We ran PET-MAD-S 1.6+D3(BJ) (machine-learned potential) on SnGeSi4N8 (space group Pm) and found that its Debye characteristic temperature from elastic data is 677.7 K.
When alpha-cristobalite SiO2 (space group P41212) (+4.5% shear strain between [001] and [100]) is calculated with HSE06 (remark: doubtful: the cell may not be fully relaxed), the computed bandgap is 7.36 eV. Experimentally, unstrained SiO2 (phase not stated) has a band gap of 9.0 eV (300 K).
We ran r2SCAN on orthorhombic Cu5Ni (space group Cmmm) (at 10 GPa) and found that its longest center-to-vertex distance in the Ni coordination polyhedron is 2.475 Å and its (V − V_0)/V_0 is -4.948 %.
When MoIr3Si5 (space group P3m1) is calculated with r2SCAN, the E_form is -0.49 eV/atom.